r²SCAN+rVV10 predicts that a regular Al-O bond near the interface of Al$_2$O$_3$ on cation-terminated In$_{0.5}$Ga$_{0.5}$As(001) (1.3 Å into the amorphous Al2O3 from interface 1, the upper cation-terminated (001) face of In0.5Ga0.5As against Al2O3, total charge 0, reaction: among the atoms of Al-O + HCl, a step that breaks In-Cl, O-Al, Al-O and O-H and forms As-In, O-H, Al-O and Al-Cl) (remark: one path at one site in one model; an end point may not be fully relaxed; the path dips below its end; not checked against measurements) has a reaction energy (negative = exothermic) of 1.62 eV.